Computed values

[evGW0@r²SCAN] Sc5C3N in P63mc, hexagonal: computed energy band gap = 0.63 eV